LaRu2Ge2 in I4/mmm / DFT-r2SCAN / sum of the 0 K compliance matrix elements S11 and S12: 3.89 1/TPa / S13 at 0 K: -1.76 1/TPa / S33 at 0 K: 7.62 1/TPa
SrGeO3 in C2/c / DFT-r2SCAN / one-dimensional rms displacement of Sr atoms at 0 K: 0.043 angstrom / one-dimensional rms displacement of Ge atoms at 0 K: 0.037 angstrom / one-dimensional rms displacement of O atoms at 0 K: 0.062 angstrom
YbMgGa4 in P-6m2, hole carriers / r²SCAN + spin-orbit coupling (remark: The undoped crystal's own electrons and holes change the coefficient by 10 μV/K or more up to 10²¹ per cm³ at 300 K, up to 10²¹ at 600 K and up to 10²¹ at 900 K, and the second set's often at heavier doping and lower temperature too. Those values, of which some even have their sign reversed, hang on the overlap, and on giving electrons and holes the same relaxation time. r2SCAN can close a real gap. HSE06 gives these bands no gap) / Seebeck coefficient S at T = 600 K and doping concentration 1e+18 cm⁻³: -54 μV K⁻¹ / Seebeck coefficient S at T = 600 K and doping concentration 1e+19 cm⁻³: -54 μV K⁻¹ / Seebeck coefficient S at T = 600 K and doping concentration 1e+20 cm⁻³: -55 μV K⁻¹ / Seebeck coefficient S at T = 600 K and doping concentration 1e+21 cm⁻³: -60 μV K⁻¹
Ca4TiN4 in P-1 / DFT-r2SCAN / one-dimensional rms displacement of Ca atoms at 298 K: 0.084 angstrom / one-dimensional rms displacement of Ti atoms at 298 K: 0.063 angstrom / one-dimensional rms displacement of N atoms at 298 K: 0.086 angstrom
SrMnRhO6 in P312, at 600 K / DFT-r2SCAN / v_median of heat carriers along the axis of smallest κ: 1.9 km s⁻¹ / median lifetime of the phonons responsible for heat conduction along the hardest heat-flow direction: 4.6 ps
Ca(N3)2 in Fddd / DFT-r2SCAN / calculated bandgap: 3.90 eV
SrY2Si3O10 in P-1, hole carriers / r²SCAN + spin-orbit coupling (remark: The holes are so heavy that they may hop rather than move in bands, which the calculation assumes) / Seebeck coefficient S at T = 900 K and doping concentration 1e+18 cm⁻³: 821 μV K⁻¹ / Seebeck coefficient S at T = 900 K and doping concentration 1e+19 cm⁻³: 623 μV K⁻¹ / Seebeck coefficient S at T = 900 K and doping concentration 1e+20 cm⁻³: 424 μV K⁻¹ / Seebeck coefficient S at T = 900 K and doping concentration 1e+21 cm⁻³: 228 μV K⁻¹
K2AgTaS4 in Fddd, hole carriers / r²SCAN + spin-orbit coupling / Seebeck coefficient S at T = 300 K and doping concentration 1e+18 cm⁻³: 610 μV K⁻¹ / Seebeck coefficient S at T = 300 K and doping concentration 1e+19 cm⁻³: 412 μV K⁻¹ / Seebeck coefficient S at T = 300 K and doping concentration 1e+20 cm⁻³: 221 μV K⁻¹ / Seebeck coefficient S at T = 300 K and doping concentration 1e+21 cm⁻³: 76 μV K⁻¹